DFT results

crystal, space group, case, functional, remark, result
CuMnO2, C2/m, "2p core orbital of manganese, reference: ferromagnetic MnP, in space group 62", r2SCAN, -, electron binding energy with the valence band edge E_v taken as zero 639.72 eV; binding energy shift ΔE_B 1.02 eV; screening correction to the initial-state core-level shift 1.04 eV
jamesonite (Pb4FeSb6S14), -, -, r2SCAN, -, avg. Bader charge (Pb) 1.13 e; avg. Bader charge (Fe) 1.13 e; avg. Bader charge (Sb) 1.23 e; avg. Bader charge (S) -0.93 e
CaMgIr2Ga2, P-3m1, -, r2SCAN, -, electric field gradient (EFG) V_zz at iridium nuclei 0.38 ×10²¹ V/m²; EFG asymmetry parameter η at the Ir site 0.00; Ir quadrupolar coupling magnitude 7.49 MHz; highest-frequency Ir NQR line 3.74 MHz
FrAuSn2, Cmcm, Au-197 Mossbauer data, r2SCAN, -, quadrupole splitting ΔE_Q of Au 2.48 mm/s; electric field gradient (EFG) V_zz at gold nuclei 23.1 ×10²¹ V/m²; EFG asymmetry parameter η at the Au site 0.25
Ca5Pt4Au, P4/mmm, Au-197 Mossbauer data, r2SCAN, -, quadrupole splitting ΔE_Q of Au -0.06 mm/s; electric field gradient (EFG) V_zz at gold nuclei -0.53 ×10²¹ V/m²; EFG asymmetry parameter η at the Au site 0.00
calcium hafnate (CaHfO3), Imma, -, r2SCAN, -, polaron mass for holes 3.0 m_0
Ba4NBr3, Pmn21, -, r2SCAN+rVV10, -, magnetization M 0.0 μB per atom
molybdenum ditelluride (MoTe2), P-6m2, -, HSE06+SOC, -, thermopower of the undoped material at 900 K assuming DOS-proportional scattering 208 μV/K
BaYAuSi3, Fmmm, -, r2SCAN, -, electric field gradient (EFG) V_zz at gold nuclei 20.6 ×10²¹ V/m²; EFG asymmetry parameter η at the Au site 0.16; Au quadrupolar coupling magnitude 273 MHz; highest-frequency Au NQR line 137 MHz
ordered FeTe0.75Se0.25, Cmm2, -, r2SCAN+rVV10 shifted to the HSE06 gap, -, refractive index for 589 nm light polarised parallel to the a-axis 4.77; refractive index at 589 nm for light polarized along b 4.55; refractive index at 589 nm for light polarized along c 3.27
CaMg4Ir, Pmma, Ir-193 Mossbauer data, r2SCAN, -, quadrupole splitting ΔE_Q of Ir -1.17 mm/s; electric field gradient (EFG) V_zz at iridium nuclei -7.54 ×10²¹ V/m²; EFG asymmetry parameter η at the Ir site 0.16
LaPtZnGe2, I-4m2, -, r2SCAN, -, electric field gradient (EFG) V_zz at lanthanum nuclei -0.46 ×10²¹ V/m²; La quadrupolar coupling magnitude 2.27 MHz; highest-frequency La NQR line 0.486 MHz; electric field gradient (EFG) V_zz at platinum nuclei -8.16 ×10²¹ V/m²; EFG asymmetry parameter η at the Pt site 0.00
K2Mg(CO3)2, R-3m, at 300 K, r2SCAN, -, lattice thermal conductivity (k_L) 3.5 W/m-K; lattice contribution to thermal conductivity in the isotopically pure limit 3.5 W/m-K; κ_L at 100 nm grain size 3.0 W/m-K; lattice thermal diffusivity 1.5 mm²/s; heat-capacity-weighted anharmonic linewidth (% of frequency) 2.7
Mn2Pd2PtAu2, C2/m, -, r2SCAN+SOC, -, Pt orbital moment for magnetization along the b axis 0.019 μ_B
Hg3Te2Cl2, I2_13, -, r2SCAN+rVV10, -, electric field gradient (EFG) V_zz at mercury nuclei -50.7 ×10²¹ V/m²; EFG asymmetry parameter η at the Hg site 0.27; Hg quadrupolar coupling magnitude 474 MHz; highest-frequency Hg NQR line 240 MHz
C15H17AuBrN5, P-1, Au-197 Mossbauer data, r2SCAN+rVV10, -, quadrupole splitting ΔE_Q of Au -10.80 mm/s; electric field gradient (EFG) V_zz at gold nuclei -102 ×10²¹ V/m²; EFG asymmetry parameter η at the Au site 0.06
Ti2IrIn, P4/mmm, -, r2SCAN, -, Ir quadrupolar coupling magnitude 92.3 MHz; highest-frequency Ir NQR line 46.1 MHz
Ba3SrCa2W2O12, P1, free holes, HSE06+SOC, -, highest power factor normalised by the relaxation time at 300 K 19 ×10¹⁰ W/(m K² s); highest power factor normalised by the relaxation time at 600 K 24 ×10¹⁰ W/(m K² s); highest power factor normalised by the relaxation time at 900 K 26 ×10¹⁰ W/(m K² s)
Cs5Au4F, I4, -, r2SCAN, -, electric field gradient (EFG) V_zz at gold nuclei -1.59 ×10²¹ V/m²; EFG asymmetry parameter η at the Au site 0.87; Au quadrupolar coupling magnitude 21.0 MHz; highest-frequency Au NQR line 11.8 MHz
AgCuPu2O8, P-1, -, r2SCAN shifted to the HSE06 gap, -, α_dir(589 nm) 21 per μm
Sc11Ir4Ga9, Cmmm, -, r2SCAN, -, electric field gradient (EFG) V_zz at iridium nuclei 29.8 ×10²¹ V/m²; EFG asymmetry parameter η at the Ir site 0.93; Ir quadrupolar coupling magnitude 588 MHz; highest-frequency Ir NQR line 334 MHz
HfZrMnIr, F-43m, "neutral Ir vacancy, Ir-rich", r2SCAN, ends as Mn on Ir's site beside a vacancy of Mn, formation energy E_f 2.4 eV
Sc3MnCo2, P4/mmm, -, r2SCAN, -, Sc-3d N(E_F) per eV per Sc atom 0.38; Mn-3d N(E_F) per eV per Mn atom 0.26; Co-3d N(E_F) per eV per Co atom 0.17
MnRhSbO6, C2/c, -, r2SCAN+U, -, Rh–O nearest-neighbor distance 1.96 Å; Mn–O nearest-neighbor distance 1.98 Å; Sb–O nearest-neighbor distance 1.98 Å